{"formula": "Pb5CdSe6", "sg": "C2/m", "xc": "r²SCAN", "enthalpy of formation [eV/atom]": -0.7}
{"formula": "Nb2Ti3C5", "sg": "C2/m", "xc": "r2SCAN+SOC", "atomic volume [Å³/atom]": 11}
{"formula": "Ti4Ir3", "case": "film, in (10-10) orientation,, about 13 Å thick", "xc": "HSE06", "remark": "doubtful: the average over energy may be far from the value at the Fermi level itself, and can even change the other way", "average DOS within approximately ±0.2 eV of the Fermi level [states/eV per atom]": 0.389}
{"formula": "Rb2MgClBr3", "sg": "Immm", "xc": "HSE06", "atomic volume [Å³/atom]": 33}
{"formula": "Hf5In3 (110) surface", "sg": "P4/mmm", "case": "4.3 Å film", "xc": "HSE06", "calculated E_gap [eV]": 0.0}
{"formula": "Zr5Fe4Co", "sg": "P4/mmm", "case": "(101) surface, 9.2 Å film", "xc": "HSE06", "net magnetic moment μ [μ_B/atom]": 0.6}
{"formula": "Ca4AuAg2In", "sg": "R-3m", "case": "La replacing Ca (14-fold site), 1 in 16", "xc": "HSE06", "average DOS within approximately ±0.4 eV of the Fermi level [states/eV per atom]": 0.465}
{"formula": "ZnVO3", "sg": "Cmcm", "xc": "BEEF-vdW", "electron effective mass [m0]": 1.60}
{"formula": "Ag2HgSiS2Se2", "sg": "C2", "case": "As substituting for Se, 1 in 8", "xc": "r²SCAN", "energy of substitution [eV]": 1.3}
{"formula": "BaSr3S4 (110) surface", "sg": "P4/mmm", "case": "12.2 Å film", "xc": "HSE06", "VBM depth below vacuum [eV]": 4.9}
{"formula": "NbVCo2 (110) surface", "sg": "P4/mmm", "case": "7.8 Å film", "xc": "PBEsol", "average distance from each atom to its closest neighbor [Å]": 2.389, "extent of the slab's atomic coordinates along the surface normal [Å]": 6.141, "minimum interatomic distance [Å]": 2.227}
{"formula": "La5As4S (110) surface", "sg": "I4/mmm", "case": "6.1 Å film", "xc": "r²SCAN", "surface energy γ [J/m²]": 0.6}
{"formula": "TaSe2", "case": "Te substituting for Se in a sheet, 1 in 24", "xc": "PBEsol", "workfunction [eV]": 5.4}
{"formula": "RbNaCdO2", "case": "film, in (001) orientation,, about 7 Å thick (on the ordered crystal's own axes), with Tl for the outermost Rb", "xc": "LDA", "electron affinity (EA) [eV]": 2.9}
{"formula": "Zr6Bi2As", "sg": "P31m", "xc": "r²SCAN", "average DOS within approximately ±0.4 eV of the Fermi level [states/eV per atom]": 0.771}
{"formula": "Co2PdNi (100) surface", "sg": "I-4m2", "case": "7.3 Å film", "xc": "r²SCAN", "surface energy γ [J/m²]": 2.2}
{"formula": "SrGaP (010) surface", "sg": "Pnma", "case": "9.1 Å film", "xc": "HISS+SOC", "remark": "doubtful: the gap is so narrow that the bands may be crossed or inverted", "calculated Eg^dir [eV]": 0.075}
{"formula": "LaAlGe2 (001) surface", "sg": "Cmcm", "case": "7.1 Å film", "xc": "HSE06", "remark": "doubtful", "average DOS within approximately ±0.2 eV of the Fermi level [states/eV per atom]": 0.325}
{"formula": "Ni2AuIn2", "sg": "P3m1", "case": "Ag replacing Ni (next to 6 Au, 2 In and 3 Ni), 1 in 12", "xc": "r²SCAN", "average DOS within approximately ±0.4 eV of the Fermi level [states/eV per atom]": 0.507}
{"formula": "Ag2Cu2In (10-11) surface", "sg": "R-3m", "case": "10.0 Å film", "xc": "r²SCAN", "workfunction [eV]": 4.0}
{"formula": "Tl4NiPtBr8", "sg": "I4/mmm", "xc": "PBEsol", "atomic volume [Å³/atom]": 33}
{"formula": "VP4", "sg": "C2/m", "case": "(001) surface, 4.9 Å film", "xc": "r2SCAN+rVV10", "remark": "doubtful: it includes the strain energy of another functional's geometry", "surface energy γ [J/m²]": 1.8}
{"formula": "Ca2Ir2Al3 (001) surface", "sg": "C2/m", "case": "12.8 Å film", "xc": "r²SCAN", "remark": "doubtful", "average DOS within approximately ±0.2 eV of the Fermi level [states/eV per atom]": 0.428}
{"formula": "Tl2CuAsO4", "sg": "P21", "case": "neutral Tl vacancy (3-fold site), 32-atom cell, from the pure elements", "xc": "LDA", "remark": "doubtful: it includes the strain energy of another functional's geometry", "E_form [eV]": 2.0}
{"formula": "MgIrZn", "sg": "I4mm", "case": "(110) surface, 8.9 Å film", "xc": "r²SCAN", "average distance from each atom to its closest neighbor [Å]": 2.555, "extent of the slab's atomic coordinates along the surface normal [Å]": 7.250, "minimum interatomic distance [Å]": 2.461}
{"formula": "Bi5SbS2Te7", "sg": "Cm", "case": "isolated sheet, 1 layer", "xc": "HSE06+D3(BJ)", "calculated E_gap [eV]": 1.4}
{"formula": "Mg2Ge3O8", "sg": "P63mc", "case": "neutral Mg vacancy (6-fold site), 26-atom cell, from the pure elements", "xc": "HSE06", "remark": "doubtful: it includes the strain energy of another functional's geometry", "E_form [eV]": 10.7}
{"formula": "Ti2SiSb3", "sg": "P-4m2", "case": "Bi substituting for Sb (9-fold site), 1 in 12", "xc": "PET-OMat-S (machine-learned potential)", "energy of substitution [eV]": 0.5}
{"formula": "Ta10CoIr", "sg": "C2/m", "xc": "TM", "remark": "doubtful: it includes the strain energy of another functional's geometry", "energy relative to the composition-weighted average of Ta5Ir and Ta5Co in their Cmmm forms [meV/atom]": 3.225}
{"formula": "SrMgPdSi2 (100) surface", "sg": "I-4m2", "case": "6.3 Å film", "xc": "r²SCAN", "workfunction [eV]": 3.7}
{"formula": "Ge7S3Se2Te2", "sg": "Cm", "xc": "evGW0@r2SCAN", "remark": "doubtful", "calculated max. energy gap near EF [eV]": 0.258, "calculated HOMO-LUMO gap [eV]": 0.258}
{"formula": "FeNb2O6", "sg": "C2/m", "xc": "LDA+U", "net magnetic moment μ [μ_B/atom]": 0.4}